InGaZnO₄ (amorphous, quench rate = 3 K/ps), O atom (neighbours Ga at 1.81 Å (which has 4 O), In at 2.05 Å (5 O), In at 2.13 Å (6 O)), no defects, quench #7, broadening = 1 eV, energy calibrated to expt. ZnO peak; LAK with a full core hole on r2SCAN geometries (remark: not checked against measurements; a learned potential made the glass); O K-edge σ_abs at peak 1 of 2: 1.18 Mb; O K-edge XAS peak cross-section (peak 2 of 2): 0.71 Mb